Computed values

migration of As atoms through the bulk rhodium lattice by RPBE (remark: the same calculation in r2SCAN missed its lab check) => vacancy-mediated migration barrier of substitutional As on Rh sites, as an As–vacancy pair 1.21 eV
otherwise unpassivated GaAs(110) surface, reaction CH3* + H* → CH4(g) (recombinative desorption) at two top atoms that face each other across a trough (Ga-CH3 and As-H), 1.35 nm² simulation cell by transition-state theory on ωB97M-V//r²SCAN+rVV10 (remark: r2SCAN+rVV10 missed its lab check on barriers) => lg(k/s⁻¹) at 400 °C 2.1, lg(k/s⁻¹) at 550 °C 4.0, lg(k/s⁻¹) at 700 °C 5.3
Si(OH)₂F-OSi(OH)₃ + H2O (aq), TS3 of Si-O cleavage, SiO₂ cluster model, 4 further explicit waters, in pure water, associative path; at this point: H transfer by B3LYP-D4/C-PCM => Si-O bond distance (bond to the leaving group) 1.819 Å, imaginary frequency magnitude 522 cm⁻¹
Si–Co–Si-terminated CoSi₂(111) dosed from the pristine state to 3.6 adsorbed Br per nm², in-plane supercell area: 1.10 nm2 by r²SCAN+rVV10 (remark: from a provisional projection) => initial-state average ICOHP of the back bonds to Co left unbroken, for surface Si that gains 1 added Br neighbours -2.43 eV, bond-averaged ICOHP for intact back bonds from surface Si with 1 added Br to neighboring Co, after modification -2.26 eV
bare Pt(111), O atom (in C5MoO5; bonded to C; O-C 1.16 Å; one of 3 alike) of reacted Mo(CO)6 (split into C5MoO5 (on Pt) and CO (on Pt)), coverage 0.94 per nm² by r²SCAN ΔSCF on r²SCAN+rVV10 geometries (remark: its lab check passed, but had no case like this; other products may be lower) => binding energy of the O 1s photoemission line (zero at the Fermi level, calibrated using one measured line) 530.99 eV
pristine Ti(0001), C atom (in C2H5O; bonded to 3 H and C) of reacted EtOH (split into C2H5O (on Ti) and H (on Ti)), adsorbate coverage of 0.84 per nm² by r²SCAN+rVV10 (remark: other products may be lower) => bond length d(C-H) 1.09 Å, C–C bond length 1.51 Å, vertical position with respect to the top non-H surface atom prior to adsorption 3.4 Å
HfSiO4 (space group I41/amd), Al on Si's site next to Ti on Hf's site, charge +2, spin 3/2, about C1 symmetry, nucleus: O with 1 Si at 1.66 Å and 1 Hf at 2.11 Å, 3.49 Å from the atom with the most spin by HSE06 hybrid DFT => p-orbital spin population in the atom's PAW sphere 0.530 electrons
NiSi₂ (space group Fm-3m), Al on Si's site near Si on Ni's site by RPBE + defect scattering theory (remark: not checked against measurements; the real crystal may never be dilute in its defects) => specific residual resistivity (dilute limit) 15.3 μΩ cm per at.%